Calculated properties

| Crystal | Space group | Case | Functional | Remark | Result |
|---|---|---|---|---|---|
| W8Ge2GaSi13 | I4mm | close pair | HSE06 | - | near-Fermi-level density of states (DOS, window half-width ≈ 0.4 eV) 0.164 states/eV per atom |
| BaAg2BiAs | No. 129 | point defect Sr_Ba, 1 in 8 | PBEsol | - | near-Fermi-level density of states (DOS, window half-width ≈ 0.4 eV) 0.265 states/eV per atom |
| ZrTiVSe6 | No. 8 | - | PBEsol+SOC | - | near-Fermi-level density of states (DOS, window half-width ≈ 0.4 eV) 0.500 states/eV per atom; maximum local spin moment 1.113 μB; maximum on-site orbital magnetic moment (absolute value) 0.030 μB |
| Ca3Au2Ga7 | C2/m | - | r²SCAN+rVV10 | - | near-Fermi-level density of states (DOS, window half-width ≈ 0.4 eV) 0.333 states/eV per atom |
| SrCa2LaRu | P4/mmm | neutral La vacancy, 30-atom cell | vdW-DF-cx | - | near-Fermi-level density of states (DOS, window half-width ≈ 0.4 eV) 0.830 states/eV per atom |
| CoPdSi | No. 129 | point defect v_Si⁰, 24-atom cell | HSE06 | - | near-Fermi-level density of states (DOS, window half-width ≈ 0.4 eV) 0.218 states/eV per atom; spin polarization near the Fermi level -40.69 %; net spin magnetic moment per cell 9.838 μB; maximum local spin moment 1.701 μB |
| Sr2MgGa3Sn4 | No. 115 | point defect v_Sn⁰ (site 3 of 3), 30-atom cell | r²SCAN+SOC | doubtful: a label or description may not fit the structure that was computed | near-Fermi-level density of states (DOS, window half-width ≈ 0.4 eV) 0.382 states/eV per atom |
| Au5Cu3 | No. 65 | point defect Ni_Au (site 1 of 3), 1 in 20 | r2SCAN | - | near-Fermi-level density of states (DOS, window half-width ≈ 0.4 eV) 0.313 states/eV per atom |
| YFe2GeP | No. 107 | point defect Fe_P⁰, 25-atom cell | PBEsol | - | near-Fermi-level density of states (DOS, window half-width ≈ 0.4 eV) 0.789 states/eV per atom; spin polarization near the Fermi level -1.63 %; net spin magnetic moment per cell 3.696 μB; maximum local spin moment 1.652 μB |
| Sr3Zn2Al7 | No. 12 | point defect v_Al⁰ (7-fold site), 36-atom cell | r2SCAN | - | near-Fermi-level density of states (DOS, window half-width ≈ 0.4 eV) 0.363 states/eV per atom |
| CdMo11Ir4 | I41/amd | far pair | LDA | - | near-Fermi-level density of states (DOS, window half-width ≈ 0.4 eV) 1.078 states/eV per atom |
| SrNiAl2 | No. 160 | point defect Ag_Ni, 7.69% Ag | r2SCAN | - | near-Fermi-level density of states (DOS, window half-width ≈ 0.4 eV) 0.536 states/eV per atom |
| Ta8Al | I4/mmm | - | PBEsol | - | near-Fermi-level density of states (DOS, window half-width ≈ 0.4 eV) 0.985 states/eV per atom |
| HfPo (11-20) surface | No. 194 | 7.4 Å film | PBEsol | - | near-Fermi-level density of states (DOS, window half-width ≈ 0.4 eV) 0.607 states/eV per atom |
| Mg2NiAg | No. 123 | point defect v_Ni⁰, 32-atom cell | MS1 | - | near-Fermi-level density of states (DOS, window half-width ≈ 0.4 eV) 0.403 states/eV per atom |
| NiAs-type PdTe | - | point defect I_Te, 1 in 16 | r2SCAN | - | near-Fermi-level density of states (DOS, window half-width ≈ 0.4 eV) 0.511 states/eV per atom |
| ZrTi4 | No. 12 | point defect Sc_Ti, 1 in 24 | TM | - | near-Fermi-level density of states (DOS, window half-width ≈ 0.4 eV) 1.548 states/eV per atom |
| Rh3NiAl4 | No. 123 | point defect Rh_Al⁰ (8-fold site), 32-atom cell | r2SCAN | - | near-Fermi-level density of states (DOS, window half-width ≈ 0.4 eV) 0.435 states/eV per atom |
| Ca8As5S | No. 82 | point defect v_Ca⁰ (site 1 of 2), 28-atom cell | SOGGA | - | near-Fermi-level density of states (DOS, window half-width ≈ 0.4 eV) 0.037 states/eV per atom |
| TaNbMo2C2 | P3m1 | - | r2SCAN | - | near-Fermi-level density of states (DOS, window half-width ≈ 0.4 eV) 0.371 states/eV per atom |
| Mo3VS5Se3 | P3m1 | neutral V-on-Mo antisite (site 2 of 3), 36-atom cell | HSE06+D3(BJ) | - | near-Fermi-level density of states (DOS, window half-width ≈ 0.4 eV) 0.100 states/eV per atom; spin polarization near the Fermi level -10.52 %; net spin magnetic moment per cell 3.338 μB; maximum local spin moment 1.111 μB |
| Zr4N3 | No. 2 | - | vdW-DF3-opt1 | - | near-Fermi-level density of states (DOS, window half-width ≈ 0.4 eV) 0.387 states/eV per atom |
| L21 TiCo2Al | - | point defect W_Ti, 25% W | HSE06 | doubtful | near-Fermi-level density of states (DOS, window half-width ≈ 0.4 eV) 0.209 states/eV per atom; spin polarization near the Fermi level 52.82 %; net spin magnetic moment per cell 6 μB; maximum local spin moment 1.238 μB |
| Ba2MoO4 | No. 139 | point defect v_Mo⁰, 35-atom cell | TM | - | near-Fermi-level density of states (DOS, window half-width ≈ 0.4 eV) 0.321 states/eV per atom |